CsCuAu2Te2 (Cccm)
functional: r2SCAN
magnetization M: 0.00 μB per atom

CsFeF4 (Cmcm)
functional: PBE
magnetization M: 0.00 μB per atom

MnPO3F (P63mc)
functional: r2SCAN+rVV10
magnetization M: 0.00 μB per atom

TlLuYF7 (Cmcm)
functional: r2SCAN
magnetization M: 0.00 μB per atom